Simulation summary

Compound, Space group, System, Method, Remark, Result
BaSr2MgTe4, "Cmmm, No. 65", "P2/m ordering, 62% unlike pairs", LDA, doubtful: it includes the strain energy of another functional's geometry, energy relative to the P2/m ordering with 46% unlike pairs -40.31 meV per atom
PbLa3Te4, "Cmmm, No. 65", -, PBEsol, -, formation energy -1.22 eV atom⁻¹
ordered Ga2S1.5SeTe0.5, "Cm, No. 8", -, rev-vdW-DF2, -, volumetric mass density 4.959 g cm⁻³; average nearest-neighbour interatomic distance 2.452 Å; lattice constant a 6.446 Å; lattice constant b 3.666 Å; unit cell dimension c 18.83 Å; conventional unit-cell parameter β 95.94 degrees
Zn3As2 (zinc arsenide), "P-3m1, No. 164", -, PBEsol, -, incompressibility 74 GPa